At the r²SCAN level, Mn6Si5 (space group Ibam) shows an atomic volume of 12.3 Å3/atom.
According to r²SCAN, Mn4Sc4Si7 (space group I4/mmm) has an atomic volume of 14.9 Å3/atom.
At the r²SCAN level, Ag2PdCa6 (space group Immm) shows an atomic volume of 30.0 Å3/atom.
At the r²SCAN level, Co3LaSi2 (space group Imma) shows an atomic volume of 14.1 Å3/atom.
At the r2SCAN+rVV10 level, AsN4S4F5 (space group P21/m) shows an atomic volume of 15.3 Å3/atom.
According to r²SCAN, Ga2Mg8Ge (space group C2/m) has an atomic volume of 20.9 Å3/atom.
At the r2SCAN+rVV10 level, InNa3Br6 (space group P-31c) shows an atomic volume of 29.3 Å3/atom.
According to r2SCAN+rVV10, PdBa6N2 (space group C2/m) has an atomic volume of 40.3 Å3/atom.
According to r²SCAN, Fe6CoGe (space group P4/mmm) has an atomic volume of 11.9 Å3/atom.
According to r²SCAN, Nb2Ta4C3P3 (space group C2/c) has an atomic volume of 13.5 Å3/atom.
At the r2SCAN+rVV10 level, C18H26CuN4O4 (space group P-1) shows an atomic volume of 8.6 Å3/atom.
According to r²SCAN, Bi3In5O12 (space group Ia-3d) has an atomic volume of 14.5 Å3/atom.
At the r²SCAN level, Co8Mn3Si5 (space group Pm-3m) shows an atomic volume of 10.8 Å3/atom.
According to r2SCAN+rVV10, Bi2SeSI2 (space group Pm) has an atomic volume of 35.3 Å3/atom.
At the r²SCAN level, Tl3BiSc2S6 (space group C2/m) shows an atomic volume of 24.6 Å3/atom.
According to r²SCAN, Cu7Al3 (space group C2/m) has an atomic volume of 12.2 Å3/atom.
According to r2SCAN+rVV10, HfTl2I2Br4 (space group C2/m) has an atomic volume of 34.2 Å3/atom.
At the r²SCAN level, Mo6V5Ti (space group Immm) shows an atomic volume of 14.5 Å3/atom.
According to r2SCAN+U, NiScO4B (space group Pmc21) has an atomic volume of 10.1 Å3/atom.
According to r2SCAN+U+rVV10, SnMnAg2Br6 (space group R-3) has an atomic volume of 28.1 Å3/atom.
According to r2SCAN+U+rVV10, PdMn2Cl8 (space group C2/m) has an atomic volume of 26.0 Å3/atom.
At the r2SCAN+rVV10 level, VSbSe (space group C2/m) shows an atomic volume of 23.5 Å3/atom.
At the r²SCAN level, Zr4Hf (space group Imma) shows an atomic volume of 23.0 Å3/atom.
At the r²SCAN level, NbGaBa4O8 (space group P21/c) shows an atomic volume of 16.8 Å3/atom.